{"compound": "thermal ALD of Ir on Ir(111) from Ir(CH2CHCHCH2)Cp, then N2O", "system": "doses: 10 Pa for 2 s then 100 Pa for 10 s, with 5 s purges", "method": "a mean-field microkinetic model on r2SCAN+rVV10//rev-vdW-DF2 (worse than guessing on published processes)", "remark": "this model missed its lab check; the model has no sink for the precursor's carbon, so any that stays limits growth; self-limited growth", "net Ir growth per cycle (400 °C) [atoms/nm²]": 2.0}
{"compound": "thermal ALD of IrSi on Si-terminated IrSi(011) (b < a < c) using Ir(acac)(CO)2 followed by SiH3N(CH3)2", "system": "doses: 10 Pa for 2 s then 100 Pa for 10 s, with 5 s purges, acac: acetylacetonate", "method": "a mean-field microkinetic model on RPBE//rev-vdW-DF2 (worse than guessing on published processes)", "remark": "this model missed its lab check; growth from the precursor alone may be false; the precursor already loosens a ligand as it lands; the model has no sink for the precursor's carbon, so any that stays limits growth; saturation is unsure, as dense layers rebuild the surface; no growth of IrSi, with solid SiO2 favoured; that may be false, as this functional puts deposition too far uphill", "net Ir growth per cycle (200 °C) [atoms/nm²]": 0.00, "net Si growth per cycle (200 °C) [atoms/nm²]": 0.00}